Within HSE06 on r2SCAN geometries, an In atom (neighbours O at 2.03, 2.12, 2.24 and 2.25 Å; nearest metal Ga at 3.11 Å; 1.9 Å from the defect) at an O vacancy (charge +1; the missing O was bonded to 1 In and 1 Ga; nearest metals Ga at 1.9 Å, In at 1.9 Å, Ga at 2.7 Å, Zn at 3.0 Å and Ga at 3.6 Å) in amorphous 1:4:1 indium-gallium-zinc oxide (remark: a learned potential made the glass; this form is never the stable one in HSE06) is found to have a s contribution to the local spin moment in the PAW sphere of 0.066 electrons, a p-orbital spin population in the atom's PAW sphere of 0.056 electrons and a spin-up minus spin-down d occupation in the atom's PAW sphere of 0.010 electrons.
RhBr⁻ formation by electron attachment to gas-phase RhClBr with loss of a neutral chlorine atom was studied in CCSD(T)//ωB97X-D3(BJ) (remark: not checked against measurements; spin-contaminated), where its minimum energy thermochemically required for the reaction at 0 K equals 1.44 eV.
Within r2SCAN+rVV10//rev-vdW-DF2, CH2CNCH2 adsorbed on Si-terminated IrSi(011) (axes b < a < c) (remark: the same calculation in rev-vdW-DF2 missed its lab check) is found to have a formation energy referenced to gas-phase CH₄, NH₃ and H₂ of 3.93 eV.
Within r2SCAN ΔSCF on r2SCAN+rVV10 geometries, an F atom (in F5W; bonded to W, and to W of the surface; one of 4 alike) of the adsorbed product of the step WF6 → WF5* + F* on bare W(110) surface (coverage 0.88 per nm²) (remark: its lab check passed, but had no case like this; the product may have lower forms) is found to have a F 1s BE (vs. EF, one-point calibration to experiment) of 684.47 eV.
Within r2SCAN molecular dynamics, one impact of a neutral 25 eV Ar atom on p(2×2) buckled-dimer model of the bare Si₀.₅Ge₀.₅(100) surface (incident along the normal, aimed at a point 0.1 Å from the highest Si atom, on a line that passes 0.10 Å from Si 0.9 Å below the top and 1.97 Å from Ge 3.1 Å below the top, slab at 0 K, depths below the host's highest atom, negative above it) (remark: one trajectory, not a mean) is found to have an instantaneous penetration depth of the projectile at 46.7 fs of -0.08 Å, an instantaneous penetration depth of the projectile at 70 fs of -0.17 Å, an instantaneous penetration depth of the projectile at 113.6 fs of -0.71 Å, an instantaneous penetration depth of the projectile at 155.6 fs of -1.48 Å, an instantaneous penetration depth of the projectile at 197.6 fs of -2.56 Å and an instantaneous penetration depth of the projectile at 233.6 fs of -3.60 Å.
a 4-atom Mg cluster on Cu(111) (lowest form found, unreacted with the surface) was studied in RPBE (remark: the same calculation in r2SCAN+rVV10 missed its lab check; the program warned about an electronic state), where its ΔE for detaching one adatom to infinite separation on the surface equals -0.08 eV.
Within r2SCAN-D4/SMD//B3LYP-D4, the combined attack of HF and H₃O⁺ on a Ga(OH)₂(H₂O)-OGa(OH)₂(H₂O) cluster representing Ga₂O₃ with Ga–O bond rupture in aqueous medium (3 further explicit waters, etchant at 1 mol/L, its parts already together, a path on which the metal first binds the new group) (remark: this method missed its lab check; includes the metal's uptake of water; the metal may hold too few waters; forms with a further bridge, which can be much lower, were left out) is found to have a Gibbs free energy of the reactant complex relative to the separated reactants at 25 °C of -42.1 kJ mol⁻¹, a Gibbs energy of activation Δ‡G for TS1 measured from the isolated reactants (formation of the Ga-F bond, 25 °C) of -16.4 kJ mol⁻¹, a Gibbs free energy of the intermediate (bond intact, new non-water ligand on the metal) relative to the separated reactants at 25 °C of -87.7 kJ mol⁻¹, a relative Gibbs energy of TS2 (Ga-O cleavage and H transfer, 25 °C, separated reactants = 0) of -39.2 kJ mol⁻¹ and a Gibbs free energy of the product complex relative to the separated reactants at 25 °C of -52.9 kJ mol⁻¹.
dissociation of adsorbed SiBr₂I₂ into SiBr₂I* and I* on Si-terminated C54 TiSi₂(111) was studied in rev-vdW-DF2 (remark: this method missed its lab check), where its Ea from the adsorbed reactant equals 0.12 eV and its TS energy vs. gas-phase reactant equals -0.56 eV.